[HISS] a Ga dangling bond (backed by three N) with added H near the interface of SiO2 on GaN(1-100), 0.7 Å into the GaN from interface 2 (remark: one site in one model; shallow levels aren't counted; a lower structure may be missing; a form with H as a separate proton is probably lower): thermodynamically stable charge state for all Fermi levels in the GaN gap = 0.00 e
[r2SCAN meta-GGA] Mg on Ga's site with added H near the interface of Al2O3 on GaN(0001), depth 0.6 Å in the GaN, Ga-polar (0001) face against Al₂O₃, interface 1 (remark: one site in one model; shallow levels aren't counted): thermodynamically stable charge state for all Fermi levels in the GaN gap = 0.00 e
[HSE06 hybrid DFT] V_O–F pair near the Al₂SiO₅/GaN(0001) heterointerface, 1.1 Å into amorphous Al₂SiO₅ from interface 2 (N face, (0001̄), of GaN) (remark: one site in one model; shallow levels aren't counted): thermodynamically stable charge state for all Fermi levels in the GaN gap = 1 e
[HISS] •N≡Si2Ga dangling bond with an added H, near the interface of Si₃N₄ on polar-face GaN, 1.4 Å into amorphous Si₃N₄ from interface 1 (Ga face, (0001), of GaN) (remark: one site in one model; shallow levels aren't counted; a lower structure may be missing; a form with H as a separate proton is probably lower): thermodynamically stable charge state for all Fermi levels in the GaN gap = 0.00 e